DFT results

crystal  space group  case  theory  theoretical band gap [eV]
Al5N3PAs  Imm2, no. 44  +0.5% (010) biaxial strain  HSE  0.41
CsRbLi2Cd2Te4  C222, no. 21  -  r²SCAN  2.01
Mg3Hg4Se7  R3m, no. 160  14% unlike-species pairs, R3m ordering  GGA-PBEsol  0.00
Ba3As2S8  P-3m1, no. 164  +0.75% (0001) biaxial strain  DD-r2SCANH  2.79